Calculated properties

amorphous InGaZnO4 (cooled at 270 K/ps), Ga atom (bonded to 5 O at 1.90 to 2.03 Å), defect-free, quenched sample 1
functional: r²SCAN
remark: such values missed their lab check; a learned potential made the glass
⁷¹Ga NMR quadrupolar coupling parameter C_Q: 8.1 MHz
quadrupole asymmetry parameter η: 0.89